Calculated properties

B2GP-PLYP-D3(BJ)//ωB97X-D3(BJ) gives the gas-phase dissociative ionization e⁻ + InMe2(tBu) → InMe2⁺ + tBu + 2 e⁻ (remark: not checked against measurements) a thermochemical threshold energy at 0 K of 7.99 eV. CCSD(T)//ωB97X-D3(BJ) gives gas-phase ion-pair production with cation rearrangement (e⁻ + SiF3(O2CH) → SiF3⁻ + O2CH⁺ + e⁻) (remark: not checked against measurements) a thermochemical threshold energy at 0 K of 10.63 eV. r2SCAN-D4//ωB97X-D3(BJ) gives the gas-phase dissociative ionization e⁻ + CoCp(CO)(N2) → CoCp(CO) + N2⁺ + 2 e⁻ (remark: not checked against measurements; a ground state's spin is unsure) a thermochemical threshold energy at 0 K of 16.32 eV. B2GP-PLYP-D3(BJ)//ωB97X-D3(BJ) predicts that the gas-phase dissociative ionization e⁻ + ScEtCl2 → ScEtCl⁺ (rearranged) + Cl + 2 e⁻ (remark: not checked against measurements) has a thermochemical threshold energy at 0 K of 11.58 eV.